First-principles data

| Formula | Symmetry | System | Functional | Remark | Result |
|---|---|---|---|---|---|
| Al3Sc (scandium trialuminide) | Pm-3m, no. 221 | bromine interstitial migration, at the highest saddle point of the 3D migration path, Br with 3 Al and 2 Sc neighbors and host Al off-site, while at the energy minimum Br displaces one Al and sits on its site | r2SCAN meta-GGA | - | Bader charge on Br -1.35 e; Bader atomic volume of bromine 22.2 Å3 |
| Ir(111), with a quarter layer of O in fcc hollows (2×2) | - | Br atom (bonded to 3 Ir of the surface; Br-surface Ir 2.60 to 2.62 Å) of reacted SiBr4 (split into Br2Si (on Ir and O) and 2 × Br (on Ir)), coverage 0.98 per nm² | r2SCAN on r2SCAN+rVV10 geometries | other products may be lower | Q_Bader of Br (ground state) -0.17 e; atoms-in-molecules (AIM) charge on Br with the core vacancy present and its charge counted 0.12 e; adsorbate Bader electron gain in the core-hole state (overstates charge transfer) 0.77 |